Simulation summary

r2SCAN+rVV10 run on clean Cu(100), surface Cu atom (bonded to 8 Cu; level with the surface's top heavy atom; one of 16 alike) finished: shortest bond length Cu-Cu = 2.49 Å, longest bond length Cu-Cu = 2.52 Å
r2SCAN meta-GGA run on amorphous InGaZnO4 of low density (4.75 g/cm³), O atom (bonded to 1 In, 1 Ga and 1 Zn; 2.90 Å from the defect) at an O vacancy holding two H (charge +2; as one H on metal and a hydroxyl; the missing O was bonded to 2 In and 1 Ga; nearest metals Ga at 1.7 Å, In at 2.0 Å, In at 2.3 Å, In at 3.6 Å and Zn at 4.6 Å) (remark: not checked against measurements; a learned potential made the glass; without the cell's charged background, about 0.2 eV higher per unit of positive charge; with the core hole its sign may differ) finished: initial-state O 1s binding-energy shift (relative to its element's mean in the defect-free film) = -0.44 eV, initial-state O 1s binding-energy shift (relative to the same atom without the defect) = 0.11 eV
rev-vdW-DF2 run on adsorbed RuO on Ru(0001) with preadsorbed Zn at 13.8 atoms/nm², simulation cell of 1.02 nm² in the surface plane (remark: this method missed its lab check on clean surfaces) finished: formation energy (against Ru(s), H2O(g) and H2(g)) = 0.00 eV, change in adsorption energy from the clean surface (positive if weaker) = -1.22 eV
binary-encounter-Bethe (BEB) theory on Hartree-Fock orbitals with an ωB97M-V threshold run on gaseous AlCl(OtBu), name: (tert-butoxo)chloroaluminium (remark: not checked against measurements) finished: peak total electron-impact ionization cross section = 17.5 Å², electron energy at the peak of the ionization cross section = 74 eV
transition-state theory on ωB97M-V//r2SCAN+rVV10 run on amorphous Si3N4 with 4.3 NH2 and 4.3 NH per nm², pinacolborane adsorbed, 1.16 nm² cell, gas at 10 Pa (remark: not checked against measurements; one patch of a glass that a learned potential made; the slab has a lower form) finished: log10 of the equilibrium fractional coverage by the intact molecule, ignoring reactions (250 °C) = -5.5
PBE0-D3(BJ)//ωB97X-D3(BJ) run on fragmentation of an isolated Co(CO)₂(NO)(N₂) molecule into Co(CO)(NO)(N₂)⁻ and CO upon electron attachment (remark: not checked against measurements; the double hybrid and the other functionals disagree) finished: thermochemical threshold energy at 0 K = -0.12 eV
rev-vdW-DF2 run on adsorbed Ta(CH₃O)₅ on Si-terminated TaSi₂(101̄2) (remark: this method missed its lab check) finished: adsorption energy (negative if bound) = -1.74 eV, formation energy (against Ta(s), CH4(g), H2O(g) and H2(g)) = 0.27 eV
r2SCAN+rVV10 run on Nd:ZrO₂ in the antipolar Pbca phase, 12.5 cation% Nd, with compensating V_O on 3.12% of O sites, relaxed lattice parameters and positions (zero stress), one Zr₂₈Nd₄O₆₂ SQS, no configurational averaging finished: effective coordination number of Nd = 7.1, mean bond length of Nd = 2.383 Å, effective coordination number of Zr = 6.5, mean bond length of Zr = 2.143 Å, effective coordination number of O = 3.3, mean bond length of O = 2.158 Å
PBEsol ΔSCF on r2SCAN+rVV10 geometries run on hydroxylated α-cristobalite SiO₂(101) (single silanols, 4.9 OH/nm²), C atom (in C12H15Hf; bonded to 3 C and Hf; one of 2 alike) of the adsorbed product of the step O-Hf(MeCp)2(OMe)* → O-HfH(MeCp)2* + H2C=O (earlier: Hf(MeCp)2Me(OMe) binds at O-H and loses Me as CH4), surface coverage 0.61 nm⁻² (remark: its lab check passed, but had no case like this; the product may have lower forms) finished: core-level C 1s binding energy (from the vacuum level of the adsorbate-free surface, calibrated to one measured line) = 290.63 eV
r2SCAN+rVV10 run on hydroxylated monoclinic ZrO2(-111), with 4.5 bridging OH per nm², after replacing 0.8 OH per nm² by F, 1.33 nm² cell (remark: from a provisional projection) finished: mean F-Zr ICOHP (added F bonded to 1 Zr) = -5.76 eV, mean F-Zr bond order ICOBI (added F bonded to 1 Zr) = 0.70
ωB97M-V//ωB97X-D3(BJ) run on gas-phase dissociation AlMe2(NiPr2)⁻ → AlMe(NiPr2) + CH3⁻ (remark: not checked against measurements; the ion is at best metastable) finished: dissociation energy at 0 K = 3.31 eV
r2SCAN+rVV10 run on wurtzite GaN doped with Sc (25% of all cation sites), with the dopants restricted to alternating c-planes, relaxed lattice, Ga₃₆Sc₁₂N₄₈ simulation cell finished: lattice constant a = 3.263 Å, lattice constant c = 5.217 Å